Simulation summary

Crystal & Symmetry & Functional & Result \\
\hline
BaPbScTaO$_{6}$ & #160 & r²SCAN & density 8.00 g/cm³; energy above competing phases 11 meV/atom; cohesive energy 6.41 eV/atom \\
K2PtC2 & P-3m1 & r²SCAN & density 4.16 g/cm³; energy above competing phases -56 meV/atom; cohesive energy 4.70 eV/atom \\
Na$_{2}$FeAlO$_{4}$ & #7 & r2SCAN+U & density 3.08 g/cm³; energy above competing phases 28 meV/atom \\
Dy2Mg2NiCuBi4 & Pmm2 & HSE06+D3 & density 9.45 g/cm³; energy above competing phases 23 meV/atom \\